{"formula": "TaCrGe", "sg": "P6̄2m", "case": "(101̄0)-oriented surface, 17.4 Å film", "xc": "MACE-MPA-0 (machine-learned potential)", "specific surface energy [J/m²]": 2.1}
{"formula": "AcAt3", "case": "(0001) film, about 12 Å thick, with I for the outermost At", "xc": "DFT-r2SCAN", "calculated E_gap [eV]": 2.9}
{"formula": "MnIr₈", "sg": "I4/mmm", "case": "neutral interstitial N, 27-atom cell", "xc": "DFT-PBEsol", "displacement d_max of the most displaced host atom [Å]": 0.138}
{"formula": "Cd₂ZnS₃", "sg": "Pmn2₁", "case": "(010)-oriented surface, 12.1 Å film", "xc": "DFT-r2SCAN", "calculated E_gap [eV]": 2.1}
{"formula": "YbGd2In3", "sg": "P-3m1", "xc": "DFT-PBEsol", "maximum spin magnetic moment on a single atom [μB]": 7.046}
{"formula": "V3Mo4", "sg": "R-3", "case": "Hf substituting for Mo (next to 2 Mo and 6 V), 1 in 16", "xc": "DFT-r2SCAN", "a-axis length [Å]": 11.55, "lattice constant c [Å]": 5.337, "average bond length at the dopant site (8 nearest neighbors) [Å]": 2.748, "ΔV/V (per-atom volumes) [%]": 1.332}
{"formula": "Ag₃MnP₂O₈", "sg": "P1̄", "case": "neutral O interstitial, 42-atom cell", "xc": "DFT-HSE06", "calculated largest energy gap near the Fermi level [eV]": 2.013, "calculated HOMO-LUMO gap [eV]": 2.013, "maximum spin magnetic moment on a single atom [μB]": 3.503}
{"formula": "Sb2Te3", "sg": "Fdd2", "case": "Pb substituting for Sb, 1 in 12", "xc": "r2SCAN+SOC", "remark": "doubtful: it includes the strain energy of another functional's geometry", "substitution energy E_sub [eV]": -0.5}
{"formula": "Al₅As₂Sb₃", "sg": "Cm", "xc": "DFT-PBEsol", "calculated E_gap [eV]": 1.0}
{"formula": "BaMo₃Se₃", "sg": "P6₃/m", "case": "(101̄0)-oriented surface, 7.7 Å film", "xc": "DFT-PBEsol", "vacuum work function [eV]": 2.6}
{"formula": "Hf₅In", "sg": "P6̄2m", "case": "(101̄0)-oriented surface, 4.7 Å film", "xc": "DFT-HSE06", "DOS near EF (about ±0.2 eV) [states/eV per atom]": 1.421}
{"formula": "fluorite neptunia", "case": "(110)-oriented surface, 9.4 Å film", "xc": "HISS", "electron affinity χ [eV]": 1.2}
{"formula": "Ca3Ni4Sn4", "sg": "I-43m", "case": "neutral Ca-on-Sn antisite, 33-atom cell, from the pure elements", "xc": "DFT-PBEsol", "E_f [eV]": 1.5}
{"formula": "TiNiGe2", "sg": "P4/nmm", "case": "(100) surface, 7.4 Å film", "xc": "DFT (LDA)", "vacuum work function [eV]": 4.6}
{"formula": "Cu2HgSnS4", "sg": "I-42m", "case": "Pb substituting for Sn, 1 in 4", "xc": "DFT-r2SCAN", "substitution energy E_sub [eV]": 0.8}
{"formula": "YGaCu₂O₄", "sg": "Imm2", "xc": "DFT-r2SCAN", "ΔEf [eV/atom]": -2.0}
{"formula": "InSiTe₃", "sg": "P3̄1m", "case": "2D sheet, 3 layers", "xc": "HSE06+D3", "IP [eV]": 5.6}
{"formula": "ScRh4Ga3", "sg": "Pmmm", "case": "neutral Rh vacancy (next to 4 Ga and 4 Sc), 32-atom cell", "xc": "DFT-r2SCAN", "mean radial displacement of the defect's first coordination shell (positive outward) [Å]": -0.065, "displacement d_max of the most displaced host atom [Å]": 0.094}
{"formula": "BaSrIn", "case": "thin (110)-oriented layer, about 14 Å thick, with Ca for the outermost Ba", "xc": "HISS", "vacuum work function [eV]": 2.8}
{"formula": "GeS", "sg": "P3m1", "xc": "rVV10", "a-axis length [Å]": 3.578, "lattice constant c [Å]": 4.314, "crystallographic density Dx [g/cm3]": 3.636, "avg. NN distance rNN [Å]": 2.468, "mean interlayer spacing ⟨d⟩ [Å]": 4.314, "observed": "GeS (amorphous): density 3.31 g/cm³"}
{"formula": "SrCu₂Sn", "sg": "P6₃/mmc", "case": "(112̄0)-oriented surface, 8.8 Å film", "xc": "rev-vdW-DF2", "vacuum work function [eV]": 3.8}
{"formula": "La₂ZnIrO₆", "sg": "P2₁/c", "xc": "DFT-r2SCAN", "cell volume per atom [Å3/atom]": 13}
{"formula": "TaIrCuNi₃", "sg": "R3m", "xc": "MS-PBEl", "ΔEf [eV/atom]": -0.2}
{"formula": "In₂PAs", "sg": "Pca2₁", "xc": "PET-OMAD-S (machine-learned potential)", "ΔEf [eV/atom]": -0.1}